DFT-PBEsol run on TiSSe, nanosheet, with the lattice vectors of SnSSe (remark: doubtful) finished: ionization energy = 5.89 eV
DFT-PBE run on HfSSe, nanosheet finished: ionization energy = 5.81 eV